Computed values

Calculations on VWIrCu [Pmmm, orthorhombic] with r²SCAN yield a volume of 13.6 Å³ per atom.
Calculations on YSc2InN4 [I4/mmm, tetragonal] (+2% uniaxial deformation along [110]) with HSE06 yield a theoretical smallest direct gap of 1.707 eV.